Calculations on the gas-phase reaction Sn(guan)2 → Sn(guan) + guan (guan: N,N'-diisopropyl-2-dimethylamidoguanidinato) with a collision-limit estimate on ωB97M(2)//PBE0-D3(BJ) (remark: not checked against measurements) yield a maximum possible log10 k∞ at 200 °C, k∞ in s⁻¹ of -11.6, a maximum possible log10 k∞ at 300 °C, k∞ in s⁻¹ of -5.7 and a maximum possible log10 k∞ at 400 °C, k∞ in s⁻¹ of -1.6.
Calculations on the gas-phase reaction SnCl3(OH) → SnCl2(OH) + Cl with a collision-limit estimate on CCSD(T)//PBE0-D3(BJ) (remark: not checked against measurements) yield a maximum possible log10 k∞ at 200 °C, k∞ in s⁻¹ of -21.8, a maximum possible log10 k∞ at 300 °C, k∞ in s⁻¹ of -15.0 and a maximum possible log10 k∞ at 400 °C, k∞ in s⁻¹ of -10.2.